Calculated properties

When a Ta–La defect pair (Ta(Hf)–La(Hf)) in ferroelectric orthorhombic HfO2 (charge -3, spin 1/2, about C1 symmetry, nucleus: O with 1 Ta at 2.05 Å, 2 Hf at 2.07 Å and 1 La at 2.57 Å, 2.05 Å from the atom with the most spin) is calculated with r2SCAN on HSE06 geometries (remark: the electron may be partly the host's own), the atomic spin population (Voronoi partitioning) is 0.049 electrons.